At the r2SCAN level, a (110)-oriented BaCu4P2 surface in C2/m, no. 12 (film 7.6 angstroms in thickness) shows a calculated band gap of 0.00 eV.